Calculated properties

| Formula | Space group | System | Theory | Magnetic moment of Cd (in the lowest state) [μB] | Relaxation volume (in the lowest state) [Å³] | Shortest Cd-Ti distance (in the lowest state) [Å] | Shortest Cd-N distance (in the lowest state) [Å] |
|---|---|---|---|---|---|---|---|
| tetragonal dititanium nitride (Ti2N) | P42/mnm, tetragonal | Cd interstitial migration | r²SCAN | 0 | 16.9 | 2.40 | 2.66 |